YHSe [R-3m], spin-unpolarized; r²SCAN+rVV10; volume: 22 Å³/atom
CdCuTi2 [P4mm]; DFT-PBEsol; volume: 16 Å³/atom
ordered CdSe0.5S0.5 [Pmc21]; r²SCAN+rVV10; volume: 27 Å³/atom
Pt2IrBa2 [Cmce]; DFT-r2SCAN; volume: 25 Å³/atom
CsRb3Zn2O5 [Cm]; DFT-r2SCAN; volume: 20 Å³/atom
MoNb3La [P4/nmm], spin-unpolarized; DFT-PBE; volume: 21 Å³/atom
BaNb2O11P2 [R32]; DFT-r2SCAN; volume: 14 Å³/atom
BeCaO2 [I-42d]; r²SCAN+rVV10; volume: 10 Å³/atom